| formula | space group | method | remark | result | experiment |
|---|---|---|---|---|---|
| CoPd₆PtSi₄ | P6̄2m, no. 189 | DFT-r2SCAN | the magnetic order is undecided | magnetic moment 0.04 μ_B/atom | - |
| Zr12Co4C11N | Pmmm | DFT-PBEsol | - | E_form -0.81 eV atom⁻¹ | - |
| Ag₂HfIrO₅ | C2/m, no. 12 | DFT-r2SCAN | - | E_form -1.44 eV atom⁻¹ | - |
| Sn₂B₂O₇ | C2/m, no. 12 | DFT-r2SCAN | - | optical dielectric constant calculated with r2SCAN 3.78 | - |
| Li₂Si₂O₅ | Ccc2, no. 37 | DFT-r2SCAN | - | calculated density 2.45 g/cm^3; decomposition energy ΔE_d (compound minus competing phases) -2 meV/atom; cohesive energy per atom 5.78 eV atom⁻¹ | density = 2.454 g/cm³ (orthorhombic) |
| NbRh₂Pd (022̄1) surface | R3̄m, no. 166 | DFT-r2SCAN | - | surface energy γ 2.39 J m-2 | - |
| Ti₃CrCo₄Si₄ | Pmc2₁, no. 26 | DFT-r2SCAN | - | calculated density 5.97 g/cm^3; decomposition energy ΔE_d (compound minus competing phases) 8 meV/atom; cohesive energy per atom 5.25 eV atom⁻¹; density of states at the Fermi energy 0.50 per eV per atom | - |
| Mn₂InF₅ | P2₁, no. 4 | r2SCAN+U | - | bulk modulus K 66 GPa | - |